Compound, Space group, System, Theory, Remark, Result
amorphous In-Ga-O with In:Ga = 1:1, -, "In atom (bonded to 6 O at 2.06 to 2.29 Å), quenched sample no. 7, free of defects", LAK on r2SCAN geometries, "such values missed their lab check, which had only other elements; a learned potential made the glass", C_Q(¹¹⁵In) 72 MHz
β-Si₃N₄(0001) surface with 6.0 NH₂/nm² and 6.0 NH/nm², -, "reaction Ga-N-H* + AlCl3 → Ga-N-AlCl2* + HCl (next cycle's ligand exchange; following N-H* + GaMe3 → N-GaMe2* + CH4 and then N-GaMe2* + NH3 → N-GaMe(NH2)* + CH4 and then N-GaMe(NH2)* + NH3 → N-Ga(NH2)2* + CH4; the grafted Ga is bonded to one N and one NH2 of the surface), cell area 1.50 nm²", r2SCAN+rVV10, not checked against measurements; other bonds change too, ΔE_rxn (separated reactants → separated products) -0.71 eV; relative energy of the adsorbed product state before desorption (separated reactants = 0) -2.64 eV; energy change on desorption of the product molecule (adsorbed → gas) 1.93 eV
AlN, P63mc, "ordered alloy with C on 1 of 8 Al sites, wurtzite structure, neutral Al7CN8 cell of symmetry Cm, in tension along [0001], other stresses relaxed", RPBE, "the cell distorts with no load, and only one orientation of that was followed", Cauchy stress at 10.8% tensile strain 25.6 GPa; Cauchy stress at 11.2% tensile strain 25.6 GPa; Cauchy stress at 11.6% tensile strain 25.2 GPa; Cauchy stress at 11.9% tensile strain 24.5 GPa; Cauchy stress at 12.5% tensile strain 19.7 GPa
gas-phase conversion of Ti(CH₃)Cl₃ to Ti(NH₂NH)(CH₃)Cl₂ via protonolysis by N₂H₄ with release of HCl, -, -, ωB97X-D3(BJ), -, "Ti–Cl bond distance (reacting bond, first reactant) 2.17 Å; Mayer bond order of the reacting Ti-Cl bond in the first reactant 1.15; q(Ti) (Hirshfeld, reactant 1) 0.45 e; d(H–N) of the reacting bond in the second reactant 1.02 Å; Mayer's bond order for the reacting hydrogen-nitrogen bond in the second-listed reactant 0.99"
"hexafluorobutadiene adsorbed on fluorinated bixbyite Y2O3(111), with 3.1 bridging F per nm²", -, 0.52 intact molecules per nm², r2SCAN+rVV10, "at best metastable, as a reacted form is lower in r2SCAN+rVV10", "Bader charge on the adsorbate (net, positive for electron loss) -0.31 e; adsorption-induced change in vacuum level, ΔE_vac 0.57 eV"
surface step MoOCl₄* + Si* → MoOCl₃* + SiCl* on the Si-terminated Mo₃Si(110) surface carrying 8.9 preadsorbed Si per nm², -, supercell area of 1.35 nm², RPBE//rev-vdW-DF2, "only an estimate, as no saddle converged; it binds differently on the clean surface; the top lies below the separated reactants or products", "transition-state destabilisation relative to the clean surface, both energies referenced to the gas (positive = less stable) 0.33 eV"
amorphous In-Ga-Zn-O (In:Ga:Zn = 2:1:3), -, "O atom (bonded to 2 In and 2 Zn; 3.64 Å from the defect) at interstitial H (charge +1; as a hydroxyl; nearest metals Zn at 2.4 Å, Zn at 2.5 Å, In at 2.5 Å, Ga at 2.7 Å and In at 2.7 Å)", LAK on r2SCAN geometries, "such values missed their lab check; a learned potential made the glass; includes a lasting rearrangement of the glass; the sign means little, as η is near 1", ¹⁷O C_Q 2.16 MHz
near-interface Si vacancy in SiO₂/Si₀.₇₅Ge₀.₂₅(001) with the Si₀.₇₅Ge₀.₂₅ strained to match Si, -, "7.8 Å from interface 1 on the Si₀.₇₅Ge₀.₂₅ side, at a site with 1 Ge and 3 Si nearest neighbours", hybrid DFT (HSE06), one site in one model, total spin moment in charge state +2 0.00 μ_B; minimum Si-Ge distance across the vacancy (q = +2) 2.92 Å
CH₂CHCHC* dissociation to CHCHCHC* + H* at the (111) surface of platinum, -, -, rev-vdW-DF2, -, "transition-state C–H bond length for the bond being broken 1.58 Å; ν‡ (magnitude of the imaginary frequency, fixed slab) 858 cm⁻¹; net atomic Bader charges summed over the adsorbate in the transition state -0.09 e; ZPE correction to E_a,fwd -0.21 eV"
the reaction SiH3N(CH3)2* → N(CH3)2* + SiH3* on Si-terminated tetragonal MoSi2(112) precovered with 2.4 (CH3)3CN per nm², -, 1.65 nm² cell, RPBE//rev-vdW-DF2, DFT didn't follow the whole path; it binds differently on the clean surface; the clean surface's cell may differ in width, "transition-state destabilisation relative to the clean surface, both energies referenced to the gas (positive = less stable) 2.28 eV"
cubic trinickel silicide (Ni₃Si), "Pm3̄m, cubic", "cleavage along the (100) plane, ordered fcc (L1₂)", DFT (r2SCAN), this method missed its lab check; r2SCAN probably overstates the clean faces' magnetism; leaves out plastic flow and lattice trapping, Griffith K_Ic for the least tough crack-front direction 1.31 MPa m^0.5; Griffith K_Ic for the toughest crack-front direction 1.33 MPa m^0.5
cubic nickel monoaluminide (NiAl), "Pm3̄m, cubic", "vacancy-mediated migration of K, substitutional on the Ni site, paired with V_Ni", DFT (r2SCAN), -, Bader charge on K at the saddle point 0.39 e; K magnetic moment at the saddle point 0 μ_B; defect relaxation volume in the saddle-point configuration 23.7 Å^3; closest K-Al contact in the saddle-point configuration 2.61 Å; closest K-Ni contact in the saddle-point configuration 2.93 Å